DFT results

Q: What does DFT-r2SCAN give for Ni47Cu16In (I4/mmm, No. 139) (remark: the magnetic order is undecided)?
A: The net magnetic moment μ is 0.40 Bohr magnetons per atom.

Task: estimate the DFT-r2SCAN result for LiY4Zn3(114) surface (I4/mmm, No. 139).
Answer: work function Φ 3.51 eV

Q: What does DFT-r2SCAN give for C40 chromium disilicide(10-11) surface (spin-restricted) (remark: may be polar)?
A: The surface energy is 2.34 J m-2.

Q: What does DFT-r2SCAN give for Hf8C5 (R-3m, No. 166)?
A: The formation energy is -0.87 eV per atom.